Computed values

compound, system, theory, ionisation energy [eV]
ordered W0.5Mo0.5S2, "two-dimensional (2D) nanosheet, on the lattice of WMoSe4", PBE, 5.58
HfSSe, "sheet, -1% biaxial strain in its plane", LDA, 5.69